Computed values

V₃CAs (space group No. 63)
functional: r²SCAN
total solar absorptance of a smooth, flat surface: 41 %
−Re(ε)/Im(ε) at a wavelength of 450 nm: 0.09
reflectivity R(λ = 450 nm): 49 %
reflectance contrast between polarisations at 450 nm: 6 points

LiTl2Bi (space group Fm-3m)
functional: r²SCAN
total solar absorptance of a smooth, flat surface: 37 %
−Re(ε)/Im(ε) at a wavelength of 300 nm: 2.03
reflectivity R(λ = 300 nm): 78 %
visible light transmission (VLT) at 10 nm film thickness: 11 %
reflectance contrast between polarisations at 300 nm: 0 points
intermediate-to-maximum principal plasma frequency ratio: 1

B2 CaCd
functional: r²SCAN
total solar absorptance of a smooth, flat surface: 30 %
−Re(ε)/Im(ε) at a wavelength of 555 nm: 0.00
reflectivity R(λ = 555 nm): 33 %
visible light transmission (VLT) at 10 nm film thickness: 38 %
reflectance contrast between polarisations at 555 nm: 0 points

Li₂Sr₂Hg (space group No. 139)
functional: r²SCAN
total solar absorptance of a smooth, flat surface: 28 %
−Re(ε)/Im(ε) at a wavelength of 633 nm: 1.51
reflectivity R(λ = 633 nm): 71 %
visible light transmission (VLT) at 10 nm film thickness: 60 %
reflectance contrast between polarisations at 633 nm: 2 points
intermediate-to-maximum principal plasma frequency ratio: 1

BaAg₂ (space group No. 191)
functional: r²SCAN
total solar absorptance of a smooth, flat surface: 43 %
−Re(ε)/Im(ε) at a wavelength of 633 nm: 0.62
reflectivity R(λ = 633 nm): 59 %
visible light transmittance of a 10 nm thick film: 41 %

YPd₂Ga (space group No. 225)
functional: r²SCAN
total solar absorptance of a smooth, flat surface: 34 %
−Re(ε)/Im(ε) at a wavelength of 633 nm: 1.33
reflectivity R(λ = 633 nm): 68 %
visible light transmission (VLT) at 10 nm film thickness: 59 %

Mg₂Zn₃Al (space group No. 194)
functional: r²SCAN
total solar absorptance of a smooth, flat surface: 20 %
−Re(ε)/Im(ε) at a wavelength of 250 nm: 3.59
reflectivity R(λ = 250 nm): 84 %
visible light transmission (VLT) at 10 nm film thickness: 10 %

LuSi2 (space group P6/mmm)
functional: r2SCAN+rVV10
total solar absorptance of a smooth, flat surface: 30 %
−Re(ε)/Im(ε) at a wavelength of 633 nm: 0.68
reflectivity R(λ = 633 nm): 70 %
visible light transmission (VLT) at 10 nm film thickness: 17 %
reflectance contrast between polarisations at 633 nm: 22 points
intermediate-to-maximum principal plasma frequency ratio: 1

NaPtSb (space group No. 216)
functional: r²SCAN
total solar absorptance of a smooth, flat surface: 29 %
−Re(ε)/Im(ε) at a wavelength of 633 nm: 2.36
reflectivity R(λ = 633 nm): 79 %
visible light transmission (VLT) at 10 nm film thickness: 64 %
reflectance contrast between polarisations at 633 nm: 0 points
imaginary part of the interband dielectric function averaged over 800–2500 nm: 20.7

LiAcSb₂Te (space group No. 129)
functional: r2SCAN+rVV10
total solar absorptance of a smooth, flat surface: 43 %
−Re(ε)/Im(ε) at a wavelength of 1064 nm: 2.34
reflectivity R(λ = 1064 nm): 67 %
visible light transmission (VLT) at 10 nm film thickness: 68 %
reflectance contrast between polarisations at 1064 nm: 70 points

YTe₂ (space group No. 129)
functional: r2SCAN+rVV10
total solar absorptance of a smooth, flat surface: 53 %
−Re(ε)/Im(ε) at a wavelength of 633 nm: 0.00
reflectivity R(λ = 633 nm): 29 %
visible light transmission (VLT) at 10 nm film thickness: 60 %
reflectance contrast between polarisations at 633 nm: 8 points

HfTaCN (space group No. 123)
functional: r²SCAN
total solar absorptance of a smooth, flat surface: 23 %
−Re(ε)/Im(ε) at a wavelength of 800 nm: 2.11
reflectivity R(λ = 800 nm): 85 %
visible light transmission (VLT) at 10 nm film thickness: 57 %
reflectance contrast between polarisations at 800 nm: 5 points
intermediate-to-maximum principal plasma frequency ratio: 1